Calculated properties

triclinic Cd3Hg2STe4 (space group P1, triclinic), (010) surface, 9.0 Å film by hybrid DFT (HSE06) → theoretical direct gap Eg,dir 1.822 eV
monoclinic Y4Al2O9 (space group P21/c, monoclinic), neutral V_Al (site 2 of 2), 60-atom cell, from the pure elements by hybrid DFT (HSE06) → energy of formation 12.6 eV
orthorhombic Pt3NiCuAl7 (space group Amm2, orthorhombic), neutral V_Al (site 4 of 5), 24-atom cell, from the pure elements by DFT (r2SCAN) → energy of formation 2.6 eV
orthorhombic ZrCuGa (space group Imm2, orthorhombic), neutral V_Cu, 24-atom cell, from the pure elements by DFT (r2SCAN) → energy of formation 1.5 eV
rhombohedral LaH2Cl (space group R-3m, rhombohedral) by rVV10 → formation energy -1.3 eV/atom
CaSnO3 (space group R-3), Ir substituting for Ca, 1 in 8 by DFT (r2SCAN) → energy of substitution 9.1 eV
tetragonal NiAu4Cu5 (space group P4/mmm, tetragonal), (110) surface, 4.1 Å film by r2SCAN+rVV10 → surface formation energy 1.7 J/m2
tetragonal IrPd3 (space group I4/mmm, tetragonal), (100) surface, 5.8 Å film by r2SCAN+SOC → work function φ 5.1 eV
Mo2VSnS8 (space group P3m1), In substituting for Mo (site 1 of 2), 1 in 6 by rVV10 (remark: doubtful) → cell spin magnetic moment 2.581 μ_B
monoclinic GaAl4P4As (space group Cm, monoclinic), (010) surface, 3.9 Å film by HSEsol (remark: doubtful: it includes the strain energy of another functional's geometry) → surface formation energy 0.8 J/m2
IrCoNi4Al6 (space group I4mm), neutral Co-on-Ni antisite (site 1 of 4), 24-atom cell, from the pure elements by MACE-MPA-0 (machine-learned potential) → energy of formation 0.1 eV
orthorhombic Ba2HgSb2 (space group Cmc21, orthorhombic), neutral Hg_Ba (7-fold site), 30-atom cell, from the pure elements by DFT (r2SCAN) → energy of formation 3.2 eV
tetragonal MgRu2Sn2 (space group P4/mbm, tetragonal), (100) surface, 11.2 Å film by TM → work function φ 4.4 eV
1T-NbS2, As_S, 1 in 18 by r2SCAN+D3(BJ)-ATM → energy of substitution 1.7 eV
TlCdCrCl6 (space group P312), (11-20) surface, 6.5 Å film by r2SCAN+rVV10 → CBM depth below vacuum 5.5 eV
rhombohedral InGaSTe (space group R3m, rhombohedral), 2D sheet, 1 layer by TM (remark: doubtful) → E_vac − E_VBM 6.1 eV
inverse Heusler Mn2CoGe, (110) surface, 8.0 Å film by DFT (PBEsol) (remark: doubtful) → theoretical Eg 0.0 eV
monoclinic Sn4GeS4Se6 (space group Cm, monoclinic) by r2SCAN+D3(BJ) → average electron effective mass 0.42 m_0
Mg2CuGa8 (space group Cmmm), Al substituting for Ga (site 2 of 3), 1 in 24 by DFT (PBEsol) → density of states N(E) averaged over approximately EF ± 0.4 eV 0.354 states/eV per atom
trigonal HfTa5N6 (space group P-3m1, trigonal) by DFT (r2SCAN) → density of states N(E) averaged over approximately EF ± 0.4 eV 0.295 states/eV per atom
orthorhombic La4RhGa3 (space group Pmm2, orthorhombic) by mTASK → density of states N(E) averaged over approximately EF ± 0.4 eV 0.680 states/eV per atom
tetragonal Ti8Si (space group I4/mmm, tetragonal), (100) surface, 17.2 Å film by hybrid DFT (HSE06) → density of states N(E) averaged over approximately EF ± 0.2 eV 0.733 states/eV per atom
sulphotsumoite (Bi3Te2S), Au_Bi (next to 3 S), 1 in 18 by hybrid DFT (HSE06) (remark: doubtful: it includes the strain energy of another functional's geometry) → energy of substitution 1.5 eV
triclinic Pb7S4Se3 (space group P1, triclinic), Te_Se (site 2 of 3), 1 in 6 by DFT (PBEsol) → energy of substitution 0.7 eV
tetragonal InAu7Ge2 (space group I4/mmm, tetragonal), Ni_Au (4-fold site), 7.14% Ni by DFT (r2SCAN) → lattice parameter a 4.370 angstrom, unit-cell edge length c 19.38 angstrom, mean dopant–neighbour distance over the 4 closest atoms 2.444 angstrom, relative change in mean atomic volume -2.574 %
tetragonal Au3Ag (space group I4/mmm, tetragonal), In_Au (site 1 of 2), 1 in 24 by DFT (PBEsol) → energy of substitution -0.5 eV
monoclinic Sc2TlInSe4 (space group P2/m, monoclinic) by r2SCANh+SOC → theoretical Eg 0.8 eV
NaSr3TaO6 (space group R-3c), neutral Ta-on-Na antisite, 44-atom cell by DSH → theoretical maximum gap around the Fermi energy 3.672 eV, theoretical energy of the lowest unoccupied state relative to the highest occupied state 2.353 eV, cell spin magnetic moment 2 μ_B, largest local spin magnetic moment μ_spin 0.841 μ_B
RuPt2 (space group I4/mmm) by DFT (PBEsol) → density of states N(E) averaged over approximately EF ± 0.2 eV 1.408 states/eV per atom, Fermi velocity averaged over the Fermi surface 4.012 10⁵ m/s
La4Cs4Se3STe4 (space group R3m) by MN15 → theoretical Eg 3.3 eV
CaYPt2 (space group Fm-3m), (110) surface, 4.9 Å film by HSEsol → work function φ 2.8 eV
GaSe (space group P-6m2), Cr substituting for Ga (site 1 of 2), 1 in 16 by HSE06+D3(BJ) (remark: doubtful: it includes the strain energy of another functional's geometry) → energy of substitution 1.5 eV